r2SCAN+rVV10 run on Sc6NiZn5 (space group Cmmm, #65), neutral antisite zinc on the scandium sublattice (Zn_Sc) (next to 1 Ni, 6 Sc and 7 Zn), supercell size: 36 atoms finished: density of states N(E) averaged over approximately E_F ± 0.4 eV = 0.651 states/eV per atom
r²SCAN run on TiFe2Co5 (space group I4/mmm, #139), neutral antisite iron on the titanium sublattice (Fe_Ti), supercell size: 32 atoms (remark: doubtful) finished: density of states N(E) averaged over approximately E_F ± 0.4 eV = 0.653 states/eV per atom, electron spin polarization in an energy window around E_F = -31.63 %, M_tot per cell = 58.78 μ_B, maximum spin magnetic moment on a single atom = 3.114 μ_B
r²SCAN run on Sc2Ni6B (space group Fm-3m), (111) surface, 8.6 Å film finished: calculated energy gap = 0.00 eV
r²SCAN run on Fe3Co5 (space group P3m1, #156) finished: net magnetization = 2.15 μB/atom